compound  space group  case  functional  remark  transition level above valence band (-4/-5) [eV]  transition level below conduction band (-4/-5) [eV]
monoclinic HfO2  #14  point defect Re_Hf, total magnetization (μB): 1 for q = -4, 0 for q = -5  r²SCAN  an unsure charge correction; this method missed its lab check  4.26  0.32